First-principles data

DFT-HSE06 run on monoclinic Bi6O8S (space group #12) finished: computed least direct gap = 2.24 eV, computed band gap with spin-orbit coupling = 1.64 eV, density = 7.87 g/cm³, energy above competing phases = 92 meV/atom